Calculated properties

Formula & Symmetry & Case & Theory & Remark & Result \\
\hline
HF2⁻-induced splitting of GeHF2-SiH3 (SiGe model cluster) at its Ge–Si bond under aqueous conditions & - & 3 additional explicit water molecules, 1 M etchant, associative mechanism & LC-ωPBE-D3(BJ)/SMD//B3LYP-D4 & this method missed its lab check; the change with temperature is unreliable; B3LYP-D4 and ωB97M-V disagree, so the saddle may be misplaced; ωB97M-V's barriers for Ge and SiGe are far above those from measured etch rates & log10 k (Eyring, per bond, k in s⁻¹, 80 °C, 1 M etchant) -13.4 \\
isolated neutral Bi–Bi diatomic system & - & lowest electronic state found, relative to the separated-atom limit & scalar-relativistic r2SCAN & not checked against measurements; lacks spin-orbit coupling, which matters here & interaction potential at an internuclear distance of 2 Å 5.014 eV; interaction potential at an internuclear distance of 2.2 Å 0.304 eV; interaction potential at an internuclear distance of 2.4 Å -1.635 eV; interaction potential at an internuclear distance of 2.6 Å -2.161 eV \\
low-density amorphous InGaZnO4 (5.24 g/cm³) & - & O atom (bonded to 2 In, 1 Ga and 1 Zn at 1.89 to 2.50 Å), melt-quench model no. 8, without defects & r2SCAN with semicore states & such values missed their lab check; a learned potential made the glass & ¹⁷O quadrupolar coupling constant C_Q 2.66 MHz \\
dissociation of adsorbed NH into adsorbed H and N on Al/Ni-terminated NiAl(110) & - & - & harmonic transition-state theory on r2SCAN+rVV10//rev-vdW-DF2 & the same calculation in rev-vdW-DF2 missed its lab check on barriers & log10(k_1/s⁻¹), forward step, T = 200 °C -3.9; log10(k_1/s⁻¹), forward step, T = 300 °C -0.8; log10(k_1/s⁻¹), forward step, T = 400 °C 1.3; log₁₀(k_−1/s⁻¹), reverse step, per site with θ = 1 for each reacting adsorbate, T = 300 °C 0.7 \\
near-interfacial V_O in an amorphous SiO2/InGaZnO4 bilayer, both layers amorphous & - & site in the amorphous InGaZnO4 film, 4.3 Å off interface 2, CN = 4 (Zn) & r2SCAN & one site in one model; a metastable level in HSE06; the glass itself may hold the carrier; includes a wider rearrangement of the stack; the same calculation in HSE06 missed its lab check & thermodynamic transition level ε(+1/0) relative to the valence band maximum of amorphous InGaZnO4 0.84 eV \\
MeOH adsorbed on Si0.5Ge0.5(100)-(2×1), with one H on each dimer atom & - & molecular adsorption, coverage 0.82 nm⁻² & r2SCAN+rVV10 & one random arrangement of the alloy & substrate deformation energy E_def,sub 0.01 eV; E(adsorbate in adsorbed geometry) − E(relaxed free adsorbate) 0.00 eV; interaction energy of the deformed adsorbate and surface -0.32 eV; non-local dispersion part of the adsorption energy -0.16 eV; ZPE change on adsorption 0.02 eV; highest harmonic vibrational frequency of the adsorbate 3737 1/cm \\
HfZrO4 & Pc & N on O's site, polar orthorhombic phase, Hf and Zr in alternate (001) planes, charge +3, at a 3-fold site of O, C1 symmetry, atom: the defect's N, with 2 O, 1 Zr and 2 Hf as neighbours & r2SCAN & the structure may be metastable in r2SCAN & largest eigenvalue of the on-site force-constant matrix (all other atoms held fixed) 32.9 eV/Å²; intermediate principal value of the onsite force-constant tensor Φ_ii (all other atoms clamped) 24.9 eV/Å²; on-site IFC (softest axis, other atoms fixed) 11.6 eV/Å² \\
gas-phase dissociative ionization e⁻ + ZrCp2 → ZrCp⁺ + Cp + 2 e⁻ & - & - & PBE0-D3(BJ)//ωB97X-D3(BJ) & not checked against measurements & thermodynamic threshold (T = 0 K) 10.20 eV \\